With strained cells' stresses (r²SCAN+rVV10), we obtain for SrTe2 in I4/mcm a longitudinal modulus, as AMSET was given it of 66 GPa.

Calculations on Sr2P2Se6 in P2_1/c with strained cells' stresses (r²SCAN+rVV10) yield a longitudinal modulus, as AMSET was given it of 55 GPa.